Calculated properties

r2SCAN+D4 predicts that Al2PSb (R-3m) has a reflectance at 589 nm of 36.19 %, a refractive index at 589 nm of 2.982, an extinction coefficient at 589 nm of 1.684, a refractive index at 193 nm of 0.903 and an extinction coefficient at 193 nm of 2.695.